First-principles data

Formula; Symmetry; System; Method; Remark; Formation enthalpy [eV]
Nb3Ge2; P4/mbm; neutral Ge-on-Nb antisite (6-fold site), 30-atom cell, Ge-rich; r2SCAN+rVV10; doubtful: it includes the strain energy of another functional's geometry; 2.0
monoclinic In5AsSb4; Cm, no. 8; neutral As antisite on the In site (next to 2 As and 2 Sb), 30-atom cell, from the pure elements; MS-B86bl; doubtful: it includes the strain energy of another functional's geometry; 1.3